Within r2SCAN-D4//ωB97X-D3(BJ), the vapor-phase exchange reaction of NbI5 with SiH3N(CH3)2 yielding Nb(N(CH3)2)I4 and SiH3I (remark: not checked against measurements) is found to have a reaction enthalpy ΔHr (298 K) of -42.8 kJ mol⁻¹. Within CCSD(T)//PBE0-D3(BJ), the gas-phase reaction MoOCl4 → MoCl4 + O (remark: not checked against measurements) is found to have a heat of reaction, ΔH, at 298 K of 459.3 kJ mol⁻¹. Within ωB97M-V//PBE0-D3(BJ), the gas-phase reaction Al(CH3CH(CH2)CH3)2F → Al(CH3CH(CH2)CH3)(CH3CHCH2)F + CH3 (remark: not checked against measurements) is found to have a heat of reaction, ΔH, at 298 K of 328.3 kJ mol⁻¹. Within ωB97M-V//PBE0-D3(BJ), the gas-phase reaction SiH3(NMe2) + H2O → SiH3(OH) + HNMe2 (remark: not checked against measurements) is found to have a ΔrH(298 K) of -34.4 kJ mol⁻¹, a G(products) − G(reactants) at 298 K and 1 bar of -39 kJ mol⁻¹, a G(products) − G(reactants) at 500 K and 1 bar of -41 kJ mol⁻¹ and a G(products) − G(reactants) at 700 K and 1 bar of -44 kJ mol⁻¹. Within PBE0-D3(BJ)//ωB97X-D3(BJ), the gas-phase ligand-exchange reaction IrCl(CO)3 + AlH(CH3)2 → IrH(CO)3 + Al(CH3)2Cl (remark: not checked against measurements) is found to have a reaction enthalpy ΔHr (298 K) of -105.1 kJ mol⁻¹. Within PBE0-D3(BJ), the gas-phase reaction Al(C2H5)2Br → Al(C2H5)Br + C2H5 (remark: not checked against measurements) is found to have a heat of reaction, ΔH, at 298 K of 301.5 kJ mol⁻¹ and a reaction entropy change, ΔSr, at 298 K and 1 bar of 197 J/(mol K). the gas-phase reaction W(NEt2)6 + H2O → W(NEt2)5(OH) + HNEt2 was studied in r2SCAN-D4//PBE0-D3(BJ) (remark: not checked against measurements), where its ΔrH(298 K) equals -85.1 kJ mol⁻¹. the gas-phase ligand-exchange reaction HfF4 + Al(CH3)3 → Hf(CH3)F3 + Al(CH3)2F was studied in PBE0-D3(BJ)//ωB97X-D3(BJ) (remark: not checked against measurements), where its reaction enthalpy ΔHr (298 K) equals 12.4 kJ mol⁻¹. the gas-phase reaction Ge(NEt2)2 → Ge(NHEt)(NEt2) + C2H4 was studied in ωB97M-V//PBE0-D3(BJ) (remark: not checked against measurements), where its ΔrH(298 K) equals 56.0 kJ mol⁻¹, its G(products) − G(reactants) at 298 K and 1 bar equals 4 kJ mol⁻¹, its G(products) − G(reactants) at 500 K and 1 bar equals -32 kJ mol⁻¹ and its G(products) − G(reactants) at 700 K and 1 bar equals -67 kJ mol⁻¹. the gas-phase reaction AlH2(hfac) → AlH2 + hfac (hfac: hexafluoroacetylacetonate) was studied in optB88-vdW//PBE0-D3(BJ) (remark: not checked against measurements), where its heat of reaction, ΔH, at 298 K equals 556.6 kJ mol⁻¹. the gas-phase oxidative addition Ir(acac)(CO)2 + HI → IrH(acac)I(CO)2 (acac: acetylacetonate) was studied in PW6B95-D3(BJ)//ωB97X-D3(BJ) (remark: the same calculation in ωB97M-V missed its lab check on transition metals' reaction enthalpies; the path may end in a higher isomer of the product), where its reaction enthalpy ΔHr (298 K) equals -66.7 kJ mol⁻¹. Within PBE0-D3(BJ), the gas-phase reaction ZnCp2 + H2O → ZnCp(OH) + CpH (remark: not checked against measurements) is found to have a ΔrH(298 K) of 19.0 kJ mol⁻¹ and a ΔS(298 K, 1 bar) for the reaction of 26 J/(mol K). Within CCSD(T)//ωB97X-D3(BJ), the gas-phase ligand-exchange reaction MoO2F2 + Al(CH3)2Cl → MoO2ClF + Al(CH3)2F (remark: not checked against measurements) is found to have a reaction enthalpy ΔHr (298 K) of -32.2 kJ mol⁻¹. Within CCSD(T)//PBE0-D3(BJ), the gas-phase reaction AlMe2(NHtBu) → AlMe2(NH2) + Me2C=CH2 (remark: not checked against measurements) is found to have a ΔrH(298 K) of 56.9 kJ mol⁻¹. the gas-phase ligand-exchange reaction RhCl(CO)2 + AlH(CH3)2 → RhH(CO)2 + Al(CH3)2Cl was studied in ωB97M-V//ωB97X-D3(BJ) (remark: not checked against measurements), where its reaction enthalpy ΔHr (298 K) equals -92.0 kJ mol⁻¹, its molar Gibbs energy change on reaction at 100 °C and a pressure of 1 bar equals -95.2 kJ mol⁻¹, its molar Gibbs energy change on reaction at 200 °C and a pressure of 1 bar equals -96.2 kJ mol⁻¹, its molar Gibbs energy change on reaction at 300 °C and a pressure of 1 bar equals -97.2 kJ mol⁻¹ and its molar Gibbs energy change on reaction at 400 °C and a pressure of 1 bar equals -98.3 kJ mol⁻¹. Within ωB97M-V//ωB97X-D3(BJ), the gas-phase protolysis Mo(CH2CHCH2)Cp(CO)2 + CH3OH → Mo(CH2CHCH2)(CH3O)(CO)2 + CpH (remark: this method missed its lab check on transition metals' reaction enthalpies) is found to have a reaction enthalpy ΔHr (298 K) of 155.0 kJ mol⁻¹, a molar Gibbs energy change on reaction at 100 °C and a pressure of 1 bar of 141.1 kJ mol⁻¹, a molar Gibbs energy change on reaction at 200 °C and a pressure of 1 bar of 137.9 kJ mol⁻¹, a molar Gibbs energy change on reaction at 300 °C and a pressure of 1 bar of 134.8 kJ mol⁻¹ and a molar Gibbs energy change on reaction at 400 °C and a pressure of 1 bar of 131.7 kJ mol⁻¹.